First-principles data

[DD-PBE0 on HSE06 geometries] hexagonal La₂O₃, Ge replacing La neighboring N replacing O (Ge_La–N_O), charge +1, spin 1/2, on the O site with 4 La at a mean 2.39 Å, about C1 symmetry, nucleus: La with 7 O at 2.34 to 2.88 Å and 1 N at 3.04 Å, 3.04 Å from the atom with the most spin (remark: this charge is never the stable one; the isotropic part lacks core polarization): isotropic ¹³⁹La hyperfine coupling a = -12.0 MHz, axial ¹³⁹La hyperfine coupling b (A∥ = a + 2b) = -0.32 MHz